Computed values

Calculations on CoPt6Zn [P4/mmm] with r²SCAN yield a stiffness coefficient c11 of 323 GPa, a stiffness coefficient c12 of 202 GPa, a stiffness coefficient c13 of 200 GPa, a stiffness coefficient c33 of 320 GPa, a stiffness coefficient c44 of 99.6 GPa and a stiffness coefficient c66 of 104 GPa.
With r²SCAN, we obtain for MgBa₄ [Cmme, No. 67] a Ba–Mg nearest-neighbor distance of 3.64 Å.
With r2SCAN+rVV10, we obtain for C₁₄H₁₈Cl₂HgN₂ [P4̄b2, No. 117] a hole effective mass in the ab plane of 4.3 m_e and a hole effective mass along the c axis of 4.9 m_e.
Calculations on Al₂GaNi₃ [P4/mmm, No. 123] with r²SCAN yield a lightness (L*) of 67, an a* coordinate in CIELAB color space of -3, a CIE b* of -11 and a C* of 11.